Computed values

* low-density amorphous InGaZnO4 (4.75 g/cm³), O atom (bonded to 2 Ga and 1 Zn; to 1 In, 2 Ga and 1 Zn without the defect; 2.33 Å from the defect) at interstitial H (charge -1; as a hydroxyl; nearest metals Zn at 2.6 Å, Zn at 2.6 Å, In at 2.7 Å, Ga at 2.8 Å and Ga at 3.1 Å): LAK on r2SCAN geometries (remark: such values missed their lab check; a learned potential made the glass; metals trap two of the electrons, and in HSE06 such forms are almost never as stable as charge +1; the sign means little, as η is near 1) ¹⁷O C_Q -4.00 MHz
* amorphous In-Ga-Zn-O (In:Ga:Zn = 2:2:1), O atom (bonded to 4 In; 3.34 Å from the defect) at interstitial H (charge -1; as H on metal; nearest metals Zn at 1.6 Å, In at 2.1 Å, Ga at 2.7 Å, In at 2.8 Å and In at 3.3 Å): HSE06 on r2SCAN geometries (remark: such values missed their lab check; a learned potential made the glass; usually not the lowest form at this charge; includes a lasting rearrangement of the glass) ¹⁷O C_Q -2.75 MHz